Computed values

amorphous InGaZnO4 of low density (5.53 g/cm³), In atom (bonded to 5 O; to 6 O without the defect; 2.70 Å from the defect) at an O vacancy (charge 0; the missing O was bonded to 2 In and 1 Ga; nearest metals Ga at 1.8 Å, In at 1.8 Å, In at 2.7 Å, Ga at 2.9 Å and Zn at 3.3 Å) | DFT-r2SCAN (remark: such values missed their lab check, which had only other elements; a learned potential made the glass) | C_Q(¹¹⁵In): 237 MHz | η (EFG): 0.49
amorphous indium gallium oxide with an atomic In:Ga ratio of 1:1, In atom (bonded to 5 O and 1 H; to 6 O without the defect; 2.13 Å from the defect) at an O vacancy holding one H (charge +1; as H on metal; the missing O was bonded to 4 In; nearest metals In at 2.2 Å, In at 2.3 Å, In at 2.4 Å, In at 2.5 Å and In at 3.7 Å) | HSE06 on r²SCAN geometries (remark: such values missed their lab check, which had only other elements; a learned potential made the glass) | C_Q(¹¹⁵In): -287 MHz